Computed values

formula & symmetry & theory & volume [Å³/atom] \\
\hline
AuZnZr$_{2}$ & Cmmm & HSE03 & 19 \\